Simulation summary

With DFT (PBEsol), we obtain for the (10-10) surface of Ti3Nb3Ge2Si (space group P-62m) (11.8 Å film) a workfunction of 4.15 eV.